Calculated properties

With DFT (r2SCAN), we obtain for an O atom (bonded to 2 In and 1 Zn; to 2 In and 2 Zn without the defect; 3.75 Å from the defect) at an O vacancy (charge +2; the missing O was bonded to 2 In and 2 Zn; nearest metals Zn at 2.3 Å, In at 2.5 Å, Zn at 3.1 Å, Ga at 3.3 Å and In at 3.3 Å) in amorphous InGaZnO4 with a low mass density of 5.24 g cm⁻³ (remark: such values missed their lab check; a learned potential made the glass) a C_Q(¹⁷O) of 5.70 MHz and an asymmetry parameter of the nuclear quadrupole interaction of 0.33.